Simulation summary

a free-standing (110)-cut membrane of rutile-structured TiO2 (P42/mnm) comprising 6 cationic layers (2×1 cell, bare, doped with 1 Hf for Ti per 38 Å² cell, dopants in the second cation layer) was studied in one-shot HSE06 on r2SCAN+rVV10 orbitals and geometries (remark: not checked against measurements), where its solution energy (taking up monoclinic HfO2 and giving off rutile TiO2) equals 0.462 eV per Hf.

Within one-shot HSE06 on r2SCAN+rVV10 orbitals and geometries, an isolated slab with 6 metal-atom layers built from bulk P42/nmc ZrO2 in the (101) orientation (indexed on a 3.6 × 3.6 × 5.2 Å cell, bare, doped with 1 Hf for Zr per 45 Å² cell, dopants in the middle layers) (remark: not checked against measurements) is found to have a solution energy (taking up monoclinic HfO2 and giving off monoclinic ZrO2) of 0.063 eV per Hf.

Within r2SCAN+rVV10, a free-standing (110) film of 6 cation layers cut from rutile (P42/mnm) GeO2 (2×1 cell, bare, doped with 1 Hf for Ge per 36 Å² cell, dopants in the middle layers) (remark: not checked against measurements) is found to have a solution energy (taking up monoclinic HfO2 and giving off rutile GeO2) of 1.535 eV per Hf and an absolute value of the change in the vacuum potential jump on dopant incorporation of 0.03 eV.